Calculations on a Cl atom (in Cl3Ge; bonded to Ge; one of 2 alike) of reacted GeCl4 (split into Cl3Ge (on Al and O) and Cl (on Al)) on bare α-Al2O3(0001) (coverage 0.73 per nm²) with HSE06 ΔSCF on r²SCAN+rVV10 geometries (remark: not checked against measurements; other products may be lower) yield a core-level Cl 2p3/2 binding-energy shift (relative to Cl bonded to Ge in gaseous GeCl4) of -1.49 eV.
Calculations on a Cl atom (bonded to Ta; Cl-Ta 2.25 Å) of intact adsorbed TaCl5 on amorphous SiO<sub>2</sub> with 4.1 Si-CH<sub>3</sub> groups/nm² (adsorption density 0.69 nm⁻²) with PBEsol ΔSCF on r²SCAN+rVV10 geometries (remark: not checked against measurements; one small patch, and a learned potential made the glass) yield a core-level Cl 2p3/2 binding-energy shift (relative to Cl bonded to Ta in gaseous TaCl5, 2.27 Å from its heavy neighbour) of -1.40 eV.